Calculated properties

DFT (r2SCAN) run on strontium metasilicate (P-1), Zn at an interstitial site finished: binding energy of one added Zn atom = -2.89 eV, voltage for one added Zn atom = -1.44 V, volume that one added Zn atom takes up = 20.5 Å³, change of the cell's net moment with one Zn atom added = 0.00 μB
DFT (r2SCAN) run on yttrium ruthenate (Fd-3m), Zn at an interstitial site (remark: may include the filling of a band) finished: binding energy of one added Zn atom = -1.98 eV, voltage for one added Zn atom = -0.99 V